Br<sub>4</sub>CoCu<sub>2</sub> (101) (No. 121), film 4.9 angstroms in thickness / PBEsol / total magnetic moment per atom: 0.43 μ_B/atom
MgMnSi (100) (No. 129), film 3.8 angstroms in thickness / r²SCAN / total magnetic moment per atom: 1.37 μ_B/atom